Q: What does r²SCAN give for RbZn(HSeO3)2Cl (P2/c) (at 300 K)?
A: The κ_L along b in a single 100 nm grain is 0.54 W/mK.

Q: What does r²SCAN give for intermetallic Ir₂AuIn₄ (R3̄m, No. 166)?
A: The abs(C_Q) for Au is 602 MHz and the frequency of the uppermost Au NQR line is 301 MHz.

Task: estimate the HSE result for interstitial Sb in chalcopyrite-ordered Ga₂SbAs.
Answer: (-/+) CTL above the VBM 0.72 eV and (-/+) CTL below the CBM 0.35 eV

Q: What does HSE06 + spin-orbit coupling give for positive charge carriers (holes) in intermetallic SrMg₅Bi₄ (P3̄m1, No. 164)?
A: The peak relaxation-time-normalized power factor at 900 K is 14 ×10¹⁰ W/(m K² s).

Q: What does r²SCAN + spin-orbit coupling give for CaPbO₃ (calcium lead oxide) (Pnma, No. 62) (remark: The undoped crystal's own electrons and holes change the coefficient by 10 μV/K or more up to 10¹⁸ per cm³ at 900 K, and the second set's often at heavier doping and lower temperature too. Those values hang on the gap, and on giving electrons and holes the same relaxation time. r2SCAN usually makes a gap too narrow. HSE06 gives these bands a gap of 1.70 eV)?
A: The intrinsic conductivity per unit relaxation time (σ/τ) at T = 600 K is 5.9e-05 ×10¹⁸ per Ω m s.

Task: estimate the r²SCAN+rVV10 result for GeO₂(101̄1) (P3₁21) with a CoGa(110) (Pm3̄m) overlayer.
Answer: potential step due to the interface dipole -0.37 eV

Q: What does HSE06 + spin-orbit coupling give for ScSb3S6 (P21/m)?
A: The S_undoped(600 K) is -294 uV/K.

Q: What does r²SCAN give for intermetallic Hf₃Mn₂Cu (P4/mmm, No. 123)?
A: The Curie point temperature is 993 K, the mean-field estimate of the ordering temperature is 1350 K, the T_CW is 1350 K, the spin-wave bandwidth is 483 meV, the stiffness constant D in the magnon dispersion E = Dq² is 1020 meV Å² and the exchange stiffness parameter is 18 pJ/m.